DFT results

| formula | case | functional | remark | result |
|---|---|---|---|---|
| [Sb(C2H4NO2)(OH)3]⁻ dissolved in water | seesaw, singlet, ligand bound by 1 amine N; ligand, in any protonation state: glycinate | B3LYP-D4/C-PCM with no outer waters | - | d(O–H) of the most positively charged hydrogen 0.971 Å; vibrational ZPE 283.1 kJ/mol; number of atoms coordinated to Sb 4 |
| aqueous-phase [Fe(CH3S)(H2O)5]2+ | octahedral, sextet, ligand bound by 1 thiol S; ligand, in any protonation state: methanethiolate | B3LYP-D4/C-PCM with no outer waters | a ligand is largely a radical, so the oxidation state is only formal | d(O–H) of the most positively charged hydrogen 0.972 Å; vibrational ZPE 421.9 kJ/mol; number of atoms coordinated to Fe 6 |
| [Fe(C5H5N)(H2O)5]³⁺(aq) | octahedral, sextet, ligand bound by 1 ring N; ligand, in any protonation state: pyridine | B3LYP-D4/C-PCM with no outer waters | - | d(O–H) of the most positively charged hydrogen 0.974 Å; vibrational ZPE 564.6 kJ/mol; number of atoms coordinated to Fe 6 |
| aqueous [Y(HO2)3(H2O)3] complex | roughly capped square antiprismatic, singlet, ligand bound by 3 O and 3 OH, protonated at coordinated O ×3; ligand, in any protonation state: peroxide | B3LYP-D4/C-PCM with no outer waters | - | d(O–H) of the most positively charged hydrogen 0.970 Å; vibrational ZPE 314.5 kJ/mol; number of atoms coordinated to Y 9 |
| monocation [In(C5H7O2)(OH)(H2O)3]⁺ in water solution | octahedral, singlet, ligand bound by 2 carbonyl O; ligand, in any protonation state: acetylacetonate | B3LYP-D4/C-PCM with no outer waters | - | d(O–H) of the most positively charged hydrogen 0.973 Å; vibrational ZPE 516.6 kJ/mol; number of atoms coordinated to In 6 |
| aqueous-phase [TiO(H3PO4)(H2O)4]2+ | distorted octahedral, singlet, ligand bound by 1 phosphoryl O, protonated at phosphoryl O ×3; ligand, in any protonation state: phosphate | B3LYP-D4/C-PCM with no outer waters | - | d(O–H) of the most positively charged hydrogen 0.976 Å; vibrational ZPE 399.5 kJ/mol; number of atoms coordinated to Ti 6 |
| aqueous [B(C3H3O4)(OH)2(H2O)] | tetrahedral, singlet, ligand bound by 1 carboxyl O, protonated at carboxyl O; ligand, in any protonation state: malonate | B3LYP-D4/C-PCM with no outer waters | - | d(O–H) of the most positively charged hydrogen 0.975 Å; vibrational ZPE 327.1 kJ/mol; number of atoms coordinated to B 4 |
| aqueous [Zr(H3SiO4)2(OH)2(H2O)3] | pentagonal bipyramidal, singlet, ligand bound by 2 O, protonated at O ×6; ligand, in any protonation state: silicate | B3LYP-D4/C-PCM with no outer waters | - | d(O–H) of the most positively charged hydrogen 0.971 Å; vibrational ZPE 513.8 kJ/mol; number of atoms coordinated to Zr 7 |
| aqueous [Nb(C6H6O7)(OH)3] complex | distorted octahedral, singlet, ligand bound by 1 alcohol O and 2 carboxyl O, protonated at carboxyl O ×2; ligand, in any protonation state: citrate | B3LYP-D4/C-PCM with no outer waters | - | d(O–H) of the most positively charged hydrogen 0.979 Å; vibrational ZPE 442.2 kJ/mol; number of atoms coordinated to Nb 6 |
| [TiOCl3(H2O)2]⁻ dissolved in water | distorted coordination octahedron, total spin 0 | B3LYP-D4/C-PCM with no outer waters | - | d(O–H) of the most positively charged hydrogen 0.972 Å; vibrational ZPE 144.8 kJ/mol; number of atoms coordinated to Ti 6 |
| monocation [Pd(NH3)3(OH)]⁺ in water solution | four-coordinate square planar, total spin 0 | B3LYP-D4/C-PCM with no outer waters | - | d(O–H) of the most positively charged hydrogen 0.968 Å; vibrational ZPE 341.7 kJ/mol; number of atoms coordinated to Pd 4 |
| aqueous [RuO3(OH)(H2O)] complex | trigonal bipyramidal, doublet | B3LYP-D4/C-PCM with no outer waters | - | d(O–H) of the most positively charged hydrogen 0.973 Å; vibrational ZPE 124.7 kJ/mol; number of atoms coordinated to Ru 5 |
| aqueous-phase [Zn(C2H3N3)2(H2O)4]2+ | octahedral, singlet, ligand bound by 2 ring N, protonated at ring N ×2; ligand, in any protonation state: 1,2,4-triazole | B3LYP-D4/C-PCM with no outer waters | - | d(O–H) of the most positively charged hydrogen 0.971 Å; vibrational ZPE 581.9 kJ/mol; number of atoms coordinated to Zn 6 |
| aqueous [Co(C2H8N2)(H2O)4]³⁺ | octahedral, singlet, ligand bound by 2 amine N; ligand, in any protonation state: ethylenediamine | B3LYP-D4/C-PCM with no outer waters | - | d(O–H) of the most positively charged hydrogen 0.975 Å; vibrational ZPE 587.9 kJ/mol; number of atoms coordinated to Co 6 |
| aqueous [NbO(H2PO4)(OH)2(H2O)2] | distorted octahedral, singlet, ligand bound by 1 phosphoryl O, protonated at phosphoryl O ×2; ligand, in any protonation state: phosphate | B3LYP-D4/C-PCM with no outer waters | - | d(O–H) of the most positively charged hydrogen 0.972 Å; vibrational ZPE 308.4 kJ/mol; number of atoms coordinated to Nb 6 |
| monocation [La(HO2)(OH)(H2O)6]⁺ in water solution | distorted capped square antiprismatic, singlet, ligand bound by 1 O and 1 OH, protonated at coordinated O; ligand, in any protonation state: peroxide | B3LYP-D4/C-PCM with no outer waters | - | d(O–H) of the most positively charged hydrogen 0.970 Å; vibrational ZPE 441.3 kJ/mol; number of atoms coordinated to La 9 |
| aqueous [Pd(NH3)(OH)(H2O)2]⁺ | square planar, singlet | B3LYP-D4/C-PCM with no outer waters | - | d(O–H) of the most positively charged hydrogen 0.973 Å; vibrational ZPE 270.1 kJ/mol; number of atoms coordinated to Pd 4 |
| aqueous [CrOF4(H2O)] complex | distorted coordination octahedron, total spin 0 | B3LYP-D4/C-PCM with no outer waters | - | d(O–H) of the most positively charged hydrogen 0.972 Å; vibrational ZPE 99.4 kJ/mol; number of atoms coordinated to Cr 6 |
| aqueous-phase [Ru(NH3)2(H2O)4]2+ | singlet octahedral complex | B3LYP-D4/C-PCM with no outer waters | - | d(O–H) of the most positively charged hydrogen 0.971 Å; vibrational ZPE 469.4 kJ/mol; number of atoms coordinated to Ru 6 |
| aqueous [Ir(OH)2(H2O)4]⁺ | octahedral, singlet | B3LYP-D4/C-PCM with no outer waters | - | d(O–H) of the most positively charged hydrogen 0.975 Å; vibrational ZPE 338.6 kJ/mol; number of atoms coordinated to Ir 6 |
| monocation [VO(H2O2)(O2)(H2O)3]⁺ in water solution | distorted pentagonal bipyramidal, singlet, ligand bound by 2 O and 1 OH, protonated at O and coordinated O; ligand, in any protonation state: peroxide | B3LYP-D4/C-PCM with no outer waters | - | d(O–H) of the most positively charged hydrogen 0.978 Å; vibrational ZPE 303.7 kJ/mol; number of atoms coordinated to V 7 |
| aqueous [Co(C2H2N3)(H2O)5]⁺ | octahedral, quartet, ligand bound by 1 ring N; ligand, in any protonation state: 1,2,3-triazole | B3LYP-D4/C-PCM with no outer waters | - | d(O–H) of the most positively charged hydrogen 0.971 Å; vibrational ZPE 451.0 kJ/mol; number of atoms coordinated to Co 6 |
| aqueous [Ce(C3H2O4)(OH)(H2O)6] complex | dodecahedral, doublet, ligand bound by 1 carboxyl O; ligand, in any protonation state: malonate | B3LYP-D4/C-PCM with no outer waters | - | d(O–H) of the most positively charged hydrogen 0.970 Å; vibrational ZPE 548.5 kJ/mol; number of atoms coordinated to Ce 8 |
| monocation [Ru(C2H4NO2)(OH)(H2O)3]⁺ in water solution | octahedral, doublet, ligand bound by 1 amine N and 1 carboxyl O; ligand, in any protonation state: glycinate | B3LYP-D4/C-PCM with no outer waters | - | d(O–H) of the most positively charged hydrogen 0.972 Å; vibrational ZPE 423.4 kJ/mol; number of atoms coordinated to Ru 6 |